IrO2(110) on top of As2Te3(001)
functional: r²SCAN+rVV10
d_min (film–substrate): 1.78 angstrom
interface dipole: 1.84 eV